Within r²SCAN+rVV10, TlYBr4 (C2/m) is found to have an energy cost of exfoliation per unit area (ΔE_exf) of 11.1 meV/Å^2, an E_exf of 64 meV/atom, a single-layer ionization energy (IE) of 6.76 eV and an E_vac − E_CBM (monolayer) of 3.65 eV.